Simulation summary

When trigonal Sn2GePb (P3m1) is calculated with DFT (PBEsol), the ΔH_f is 0.17 eV/atom.